Simulation summary

reaction chd* → cyclo[CH2CHCHCHCHCH]* + H* on Ru(0001) precovered with 1.3 hfac per nm², 1.59 nm² cell, chd: 1,3-cyclohexadiene, hfac: hexafluoroacetylacetonate; harmonic transition-state theory on r2SCAN+rVV10//rev-vdW-DF2 (remark: the same calculation in rev-vdW-DF2 missed its lab check on clean surfaces' barriers; any barrier to entering the layer is left out; may be too fast, as any rise to the separated fragments isn't counted); log10 of the reactive uptake coefficient at 300 °C, excluding site blocking by the layer 0.0
MoO2F2* → MoO2F* + F* on Mo(110) already carrying 10.7 × 10¹⁴ O adatoms/cm², 1.12 nm² cell; harmonic transition-state theory on RPBE//rev-vdW-DF2 (remark: the layer has a lower arrangement that the search missed; the layer rearranges into a higher form than its reference, and a lower one may exist); log10 of the reactive uptake coefficient at 300 °C, excluding site blocking by the layer -2.3
the reaction CH3CH(CH3)OH* → CH3CH(CH3)O* + H* on Ir(111) precovered with 1.9 (EtCp) per nm², 1.61 nm² cell; harmonic transition-state theory on rev-vdW-DF2 (remark: this method missed its lab check on clean surfaces' barriers; any barrier to entering the layer is left out; may be too fast, as any rise to the separated fragments isn't counted); log10 of the reactive uptake coefficient at 300 °C, excluding site blocking by the layer -1.7
the reaction Rh(cod)(Cp)* → Rh(Cp)* + cod* on Rh(211) precovered with 11.2 H per nm², 1.78 nm² cell, cod: 1,5-cyclooctadiene; harmonic transition-state theory on rev-vdW-DF2 (remark: this method missed its lab check on clean surfaces' barriers; DFT didn't follow the whole path; may be too fast, as any rise to the separated fragments isn't counted); log10 of the reactive uptake coefficient at 300 °C, excluding site blocking by the layer -0.1